Calculated properties

Crystal  Theory  Remark  Work of separation to the crystal's plain, relaxed faces [J/m²]
Σ97 (978)[11-2] symmetric tilt grain boundary in bcc Ta  DFT-r2SCAN  not checked against measurements; may depend on the cell's size  4.45